* VPd9Bi2 [#123]: r2SCAN calculated band-gap energy (incl. SOC) 0.00 eV
* BaMgPdSn2 [I-4m2]: r2SCAN calculated band-gap energy (incl. SOC) 0.00 eV
* Pd3Pt4 [#71]: r2SCAN calculated band-gap energy (incl. SOC) 0.00 eV
* FePt3 [#47]: r2SCAN calculated band-gap energy (incl. SOC) 0.00 eV
* HfGa3Al2 [#65]: r2SCAN calculated band-gap energy (incl. SOC) 0.00 eV
* LaAu6In [#25]: r2SCAN calculated band-gap energy (incl. SOC) 0.00 eV
* Y3Sb [#86]: r2SCAN+rVV10 calculated band-gap energy (incl. SOC) 0.00 eV
* Zn2SnSb2 [I4cm]: r2SCAN+rVV10 calculated band-gap energy (incl. SOC) 0.00 eV
* Ag4SiTe5 [#79]: r2SCAN+rVV10 calculated band-gap energy (incl. SOC) 0.00 eV
* MoPdPt [#47]: r2SCAN calculated band-gap energy (incl. SOC) 0.00 eV
* Sc6PtSn2 [#189]: r2SCAN calculated band-gap energy (incl. SOC) 0.00 eV
* ordered V2W2.5Mo0.5 [#12]: r2SCAN calculated band-gap energy (incl. SOC) 0.00 eV